Calculated properties

Compound, Space group, Case, Method, Remark, Energy of substitution [eV]
ε-Fe₅Al₈, -, "As substitutional on Al (12-fold site), 1 out of 16", BEEF-vdW, doubtful: it includes the strain energy of another functional's geometry, 1.20
monoclinic ScBiS₃, P2₁/m, "Sb substitutional on S (next to 3 Bi), 1 out of 24", LDA, doubtful: it includes the strain energy of another functional's geometry, 1.72
orthorhombic Ti₂NbVO₈, Immm, "Zr substitutional on Ti, 1 out of 8", PBEsol, -, -0.62
trigonal Hf₅S₃Se₅Te₂, P3m1, "P substitutional on Se (site 2 of 5), 1 out of 15", r²SCAN+D3(BJ), -, 1.47
tetragonal Mg₄CuGa, I422, "Ag substitutional on Mg, 1 out of 16", TM, doubtful: it includes the strain energy of another functional's geometry, 0.08
cubic V₇Rh, Im3̄m, "Ru substitutional on Rh, 1 out of 4", PET-OMat-S (machine-learned potential), -, 0.03
trigonal HfZr₃S₄Se₄, P3, "As substitutional on S (next to 1 Hf and 2 Zr), 1 out of 12", HSE06+D3(BJ), doubtful: it includes the strain energy of another functional's geometry, 3.13
YIrSi3, I4mm, "Ga substituting for Si (5-fold site), 1 in 15", PET-OMat-S (machine-learned potential), -, 0.34
orthorhombic NbPt₂, Immm, "Bi substitutional on Nb, 1 out of 9", PET-MAD-S 1.6 (machine-learned potential), -, 2.56
monoclinic V₂Sn₂S₅Se₃, Pm, "Cl substitutional on Se (site 2 of 3), 1 out of 6", r2SCAN, doubtful: it includes the strain energy of another functional's geometry, -1.59
rhombohedral NiIn₂GeO₆, R3, "Al substitutional on Ge, 1 out of 4", PBEsol, -, -2.45
RbGaPH, P3m1, "Ba substituting for Rb, 1 in 9", r²SCAN+SOC, -, 0.14
trigonal HfOsP, P31m, "S substitutional on P (next to 6 Hf and 3 Os), 1 out of 9", MACE-MPA-0 (machine-learned potential), -, 1.03
rhombohedral InGa₂BAs₄, R3m, "Zn substitutional on In, 1 out of 4", PET-OMat-S (machine-learned potential), -, -0.40
tetragonal Fe₄Al₃Ge, P4/mmm, "Pb substitutional on Al (site 2 of 2), 1 out of 12", r2SCAN, doubtful: it relaxed to a cell whose proportions differ from the given one's by over 8%, 1.95
tetragonal SrRuSn₃, I4mm, "Al substitutional on Sn (6-fold site), 1 out of 15", r²SCAN+rVV10+SOC, doubtful: it includes the strain energy of another functional's geometry, 0.14
monoclinic Sc₄GaAl₃N₈, Cm, "Mg substitutional on Sc (site 4 of 4), 1 out of 8", PBEsol, -, 3.51
orthorhombic InGa₅P₂As₄, Pmm2, "Hg substitutional on Ga (site 1 of 5), 1 out of 10", PBEsol, -, 1.51
Rb2PbSnF6, R3, "S substituting for F (next to 1 Sn), 1 in 24", HSE06, "doubtful: a missing or small moment may come from starting with too little spin, or none", 4.00
GaAl2P3, Pm, "Se substituting for P (site 4 of 6), 1 in 12", PBEsol, -, 0.54
D0c Pt₃Al, -, "Cu substitutional on Al, 1 out of 8", LDA, doubtful: it includes the strain energy of another functional's geometry, 2.90
Co2HfSi2, I4/mmm, "Rh substituting for Si, 1 in 10", SevenNet-0 (machine-learned potential), -, 1.33
AuI, Cmme, "Te substituting for I, 1 in 16", r²SCAN+D3(BJ), -, 1.07
M-YTaO4, C2/c, "Ru substituting for Ta, 1 in 4", r²SCAN+D3(BJ), doubtful: it includes the strain energy of another functional's geometry, 8.07
double perovskite MgLa₂GeO₆, -, "Al substitutional on Ge, 1 out of 4", HSE06, doubtful: it includes the strain energy of another functional's geometry, -0.51
orthorhombic In₄Ga₃AlN₈, Cmm2, "As substitutional on N (next to 3 Ga and 1 In), 1 out of 16", MS-B86bl, doubtful: it includes the strain energy of another functional's geometry, 1.58
trigonal Ba₃ScSn₂O₉, P3̄m1, "Ge substitutional on Sn, 1 out of 6", PBEsol, -, 0.01
Mg3Au2In, Pmc21, "Pb substituting for In, 1 in 4", PBEsol, -, 0.37
rhombohedral Ba₃Ti₄O₉, R3̄m, "Cs substitutional on Ba (12-fold site), 1 out of 6", r2SCAN, -, 2.07
Ni3Si, Pm-3m, "Sb substituting for Si, 1 in 8", PET-OMAD-S (machine-learned potential), -, 1.80
rhombohedral PtTe, R3̄m, "Na substitutional on Pt, 1 out of 14", HSE06, doubtful: it includes the strain energy of another functional's geometry, 1.89
LiGaSi₂O₆ clinopyroxene, C2/c, "Sb substitutional on Si, 1 out of 8", SOGGA, doubtful: it includes the strain energy of another functional's geometry, 6.42